Computed values

With DFT-PBEsol, we obtain for Co2AgAl3 (space group P4/mmm) a near-Fermi-level density of states (DOS, window half-width ≈ 0.4 eV) of 0.479 states/eV per atom.

Calculations on a (110)-oriented slab of Co1 Ru1 Y2 (thickness ~7 Å, Pt replacing the outermost Co atoms) with DFT-PBEsol yield a magnetization M of 0.1 μB/atom.

With PET-MAD-S 1.6 (machine-learned potential), we obtain for Hf5 Nb1 Ru6 (space group Immm) a V/N of 17 Å^3/atom.

Calculations on a (100)-oriented surface of Cl5 Cs2 F1 Ir1 (space group I4mm) (d_slab = 7.1 Å) with SevenNet-0 (machine-learned potential) yield a surface energy per unit area of 0.1 J m⁻².

With M08-SO, we obtain for a neutral vanadium-on-lithium antisite defect (next to 4 Li, 4 N and 2 V) in α-Li7VN4 (48 atoms per supercell) a calculated occupied-unoccupied gap of 4.929 eV.

With r²SCAN+rVV10, we obtain for Mo3 Zn1 (space group Pm-3n) a near-Fermi-level density of states (DOS, window half-width ≈ 0.4 eV) of 0.667 states/eV per atom.

Calculations on Fe3 La1 Ta2 (space group P4/mmm) with DFT-PBEsol yield a near-Fermi-level density of states (DOS, window half-width ≈ 0.2 eV) of 0.805 states/eV per atom, a G_Hill of 61.56 GPa, a polycrystalline Young's modulus (Hill) of 164.4 GPa, an elastic modulus C11 of 311.9 GPa, an elastic modulus C12 of 111.6 GPa and an elastic modulus C13 of 87.62 GPa.

Calculations on Ca(K) in K1 Sb1 Sr1 (space group P63/mmc) (substitution level 1/16) with DFT (LDA) (remark: doubtful) yield a substitution energy E_sub of 0.4 eV.

With DFT-r2SCAN, we obtain for Zr(V) in Si2 V1 (space group P3212) (substitution level 1/9) a near-Fermi-level density of states (DOS, window half-width ≈ 0.4 eV) of 0.405 states/eV per atom.

Calculations on the (100) surface of Sb5Se5S2 (space group C2/m) (19.7 Å film) with DFT-PBEsol yield a surface energy per unit area of 0.3 J m⁻².

With DFT-HSE06, we obtain for In2Al3P5 (space group R3m) a calculated direct band gap of 2.469 eV.

With DFT-r2SCAN, we obtain for Hf4Ta4GaSi3 (space group P2) a near-Fermi-level density of states (DOS, window half-width ≈ 0.4 eV) of 0.464 states/eV per atom, a G_Hill of 124.9 GPa, a polycrystalline Young's modulus (Hill) of 303.7 GPa, a HfTaGa–HfTaSi mixing energy (Ima2 endmembers as reference) of -3.148 meV/atom, a ν_VRH of 0.216 and an aggregate compressional wave velocity V_P of 5.208 km/s.

Calculations on a (010)-oriented surface of Cs2 Hg2 Sn1 Te4 (space group C2/m) (d_slab = 9.4 Å) with DFT-PBEsol yield a calculated direct band gap of 0.675 eV.

Calculations on neutral As(Cu) (4-fold site) in As4 Ba2 Cu3 Mg1 (space group P-4m2) (30 atoms per supercell) with DFT-HSE06 yield a near-Fermi-level density of states (DOS, window half-width ≈ 0.4 eV) of 0.183 states/eV per atom.

With DFT (LDA), we obtain for the (010) surface of Ge3Si (space group P21/m) (11.8 Å film, hydrogen-capped) (remark: doubtful: it includes the strain energy of another functional's geometry) a surface energy referenced to the bulk and molecular H2 of 0.260 J m⁻².

Calculations on a (11-20)-oriented surface of Mo5 Ta1 (space group P-3m1) (d_slab = 8.9 Å) with r²SCAN+SOC (remark: doubtful) yield a near-Fermi-level density of states (DOS, window half-width ≈ 0.2 eV) of 0.686 states/eV per atom.

Calculations on a (100)-oriented surface of Al1 As1 B2 P2 (space group C2) (d_slab = 5.1 Å) with r²SCAN+SOC (remark: doubtful: it includes the strain energy of another functional's geometry) yield a surface energy per unit area of 1.3 J m⁻².

With DFT-HSE06, we obtain for LaY3AgAu (space group I4/mmm) a V/N of 28 Å^3/atom.

Calculations on neutral Ba(i) in Ag1 Ba2 Sn4 Zn3 (space group P-4m2) (30-atom supercell, referenced to the pure elements) with r²SCAN+SOC yield an E_form of 3.4 eV.

With DFT-r2SCAN, we obtain for a (101)-oriented surface of Al5 Rh1 Ru4 (space group P4/m) (d_slab = 10.8 Å) a surface energy per unit area of 2.8 J m⁻².

With DFT-PBEsol, we obtain for Al(Zn) (next to 1 W, 5 Zn and 8 Zr) in W1 Zn3 Zr4 (space group P4/mmm) (substitution level 1/12) a substitution energy E_sub of -0.4 eV.

With r²SCAN+SOC, we obtain for a (110)-oriented surface of Ag4 Ge2 La3 Sn2 (space group C2/m) (d_slab = 6.5 Å) a near-Fermi-level density of states (DOS, window half-width ≈ 0.2 eV) of 0.745 states/eV per atom.

With WC, we obtain for a (110)-oriented surface of Au1 Sn1 (space group Pnma) (d_slab = 9.9 Å) (remark: doubtful: it includes the strain energy of another functional's geometry) a surface energy per unit area of 0.6 J m⁻².

With DFT-r2SCAN, we obtain for In substituting for Pd in MnP-type PdSi (space group Pnma) (1 in 16) a substitution energy E_sub of 3.1 eV.

Calculations on Ga(Sn) (next to 4 Hf, 4 Nb and 1 Zr) in Hf1 Nb2 Sn2 Zr1 (space group I4mm) (substitution level 1/10) with DFT-HSE06 yield a substitution energy E_sub of -0.1 eV.

Calculations on the (010) surface of NaO (space group Immm) (19.4 Å film) with DFT (LDA) yield an E_vac − E_VBM of 4.0 eV.

With LAK, we obtain for Mg1 Te1 (space group Fm-3m) (remark: doubtful) an orientationally averaged effective hole mass (harmonic average) of 0.478 m_0.

With DFT-PBEsol, we obtain for the (100) surface of FePt2Ni8 (space group C2/m) (12.3 Å film) a near-Fermi-level density of states (DOS, window half-width ≈ 0.2 eV) of 1.161 states/eV per atom, a spin polarization around the Fermi energy of -63.24 % and a max. atomic spin moment m_s of 2.825 μB.

With r²SCAN+D3(BJ)-ATM, we obtain for the (010) surface of Au4CuGa (space group Cmmm) (5.4 Å film) (remark: doubtful: the k-mesh, or the interpolation on it, may be too coarse) a WF of 4.7 eV.

With DFT-HSE06, we obtain for Zn(Si) in O2 Si1 (space group P6322) (substitution level 1/12) a substitution energy E_sub of 10.3 eV.

Calculations on the (11-20) surface of RbCeSe2 (space group R-3m) (4.3 Å film) with DFT-PBEsol yield a magnetization M of 0.2 μB/atom.

With MACE-MPA-0 (machine-learned potential), we obtain for TiNbO4 (space group Pmma) a formation energy from the elements of -2.9 eV per atom.